Task: estimate the r²SCAN result for KLi2Pu2O7 (space group C2/m, no. 12).
Answer: conduction-band effective mass 4.30 m₀

Q: What does r²SCAN+U give for MnV2O6 (space group C2/m, no. 12)?
A: The conduction-band effective mass is 4.80 m₀.

Task: estimate the r²SCAN result for wurtzite ZnSe.
Answer: conduction-band effective mass 0.14 m₀
In experiments on ZnSe (cubic, F-43m), the electron mass is 0.17 m_e.

Q: What does r²SCAN+U give for Ca2MnAl2Si3O13 (space group P2_1/m, no. 11)?
A: The conduction-band effective mass is 26.00 m₀.

Task: estimate the r²SCAN result for ScRhO3 (space group Pnma).
Answer: conduction-band effective mass 2.40 m₀

Q: What does r²SCAN give for YCuTeS (space group P2_1/c, no. 14)?
A: The conduction-band effective mass is 0.49 m₀.

Q: What does r²SCAN+rVV10 give for Sr2InSbTe5 (space group Cmc21)?
A: The conduction-band effective mass is 0.24 m₀.

Task: estimate the r²SCAN result for Na3InF6 (space group R-3).
Answer: conduction-band effective mass 0.63 m₀

Task: estimate the r²SCAN result for Li2SrCrN3 (space group Pbca, no. 61).
Answer: conduction-band effective mass 4.30 m₀

Q: What does r²SCAN+rVV10 give for C2H8N10O2 (space group P2_1/c, no. 14)?
A: The conduction-band effective mass is 8.10 m₀.

Task: estimate the r²SCAN result for BaReO4Cl (space group Pmn2_1, no. 31).
Answer: conduction-band effective mass 13.00 m₀

Q: What does r²SCAN+rVV10 give for NaTl2NpS4 (space group P2/m, no. 10)?
A: The conduction-band effective mass is 0.82 m₀.

Task: estimate the r²SCAN+rVV10 result for Rb2AgYCl6 (space group P2_1/c, no. 14).
Answer: conduction-band effective mass 0.84 m₀

Task: estimate the r²SCAN+rVV10 result for Na4Ho3TmSe8 (space group R-3m, no. 166).
Answer: conduction-band effective mass 0.52 m₀

Q: What does r²SCAN+rVV10 give for K4Sm3BiS8 (space group R-3m, no. 166)?
A: The conduction-band effective mass is 0.69 m₀.

Task: estimate the r²SCAN+U result for MnBO3 (space group P2_1/m, no. 11).
Answer: conduction-band effective mass 1.70 m₀

Q: What does r²SCAN give for Na2Sr3PuO6 (space group C2/m, no. 12)?
A: The conduction-band effective mass is 17.00 m₀.

Q: What does r²SCAN give for PbGeO3 (space group R-3, no. 148)?
A: The conduction-band effective mass is 0.61 m₀.

Task: estimate the r²SCAN+rVV10 result for C8HN4O2Rb (space group P21/c).
Answer: conduction-band effective mass 5.00 m₀

Q: What does r²SCAN+rVV10 give for C11H10Cl2N2O9 (space group P2_12_12, no. 18)?
A: The conduction-band effective mass is 4.50 m₀.

Task: estimate the r²SCAN+rVV10 result for CsK3O2 (space group Pn-3m).
Answer: conduction-band effective mass 0.41 m₀

Task: estimate the r²SCAN result for Gd2TiO5 (space group P2_1/c, no. 14).
Answer: conduction-band effective mass 3.30 m₀

Task: estimate the r²SCAN+rVV10 result for Ti4OTe9I4 (space group C2/c).
Answer: conduction-band effective mass 2.40 m₀

Task: estimate the r²SCAN result for TiSnO4 (space group Cm, no. 8).
Answer: conduction-band effective mass 1.50 m₀

Q: What does r²SCAN+rVV10 give for Rb2LiPbBr5 (space group Cmc21)?
A: The conduction-band effective mass is 0.81 m₀.

Task: estimate the r²SCAN+U result for Mn2P5O16 (space group P2/c, no. 13).
Answer: conduction-band effective mass 9.50 m₀

Task: estimate the r²SCAN+rVV10 result for BaCuSbSe3 (space group Pbam, no. 55).
Answer: conduction-band effective mass 0.45 m₀

Q: What does r²SCAN give for CoAs2 (space group P21/c)?
A: The conduction-band effective mass is 0.89 m₀.

Q: What does r²SCAN+rVV10 give for CaSiSe3 (space group P2_1/c, no. 14)?
A: The conduction-band effective mass is 1.00 m₀.

Q: What does r²SCAN give for Ba2BiInO6 (space group Pn-3, no. 201)?
A: The conduction-band effective mass is 0.27 m₀.

Task: estimate the r²SCAN result for Sr4N2Se (space group Cmcm, no. 63).
Answer: conduction-band effective mass 0.34 m₀

Task: estimate the r²SCAN result for K5AlW6O22 (space group C2, no. 5).
Answer: conduction-band effective mass 3.70 m₀